Computed values

At the transition-state theory on RPBE//r²SCAN+rVV10 level, the etch step (*O)3Si(OH) + H2O(g) → (*O)2Si(OH)2 + *OH (H2O breaking the Si-O back bond, with a neighbouring group of the surface as the proton's relay) on amorphous SiO2 with 1.4 free OH per nm² (at the Si that starts bonded to O at 1.62, O at 1.64, O at 1.64 and O at 1.66 Å, whose 1.64 Å bond breaks, 1.45 nm² cell) (remark: r2SCAN+rVV10 missed its lab check on barriers; a higher saddle may lie on the way; one patch of a glass that a learned potential made; one site of one small amorphous model; other bonds change too; the surface is metastable, as it has a lower form) shows a log10 of the reaction rate per free site in s⁻¹ from the gas phase at 1 Torr and 250 °C of -17.5, a log10 of the reaction rate per free site in s⁻¹ from the gas phase at 1 Torr and 600 °C of -10.2, a log10 k (k in s⁻¹, reaction from the adsorbed state, 25 °C) of -28.2, a log10 k (k in s⁻¹, reaction from the adsorbed state, 250 °C) of -11.0 and a log10 k (k in s⁻¹, reaction from the adsorbed state, 600 °C) of -2.0.
At the transition-state theory on HSE06-D3(BJ)//r²SCAN+rVV10 level, the reaction SiH4(g) → SiH3* + H* (dissociative adsorption) at the two atoms of one dimer (bare Si and bare Si) on clean (001)-oriented Si0.25Ge0.75 surface with a 2×1 surface unit cell (2.51 nm² surface cell) (remark: r2SCAN+rVV10 missed its lab check on barriers; one random arrangement of the alloy) shows a log10 of the reaction rate per free site in s⁻¹ from the gas at 1 Torr and 300 °C of 3.7, a log10 of the reaction rate per free site in s⁻¹ from the gas at 1 Torr and 400 °C of 3.6, a log10 of the reaction rate per free site in s⁻¹ from the gas at 1 Torr and 500 °C of 3.5, a log10 of the surface reaction rate constant in s⁻¹, starting from the adsorbed state, at 300 °C of 9.8, a log10 of the surface reaction rate constant in s⁻¹, starting from the adsorbed state, at 400 °C of 10.1 and a log10 of the surface reaction rate constant in s⁻¹, starting from the adsorbed state, at 500 °C of 10.3.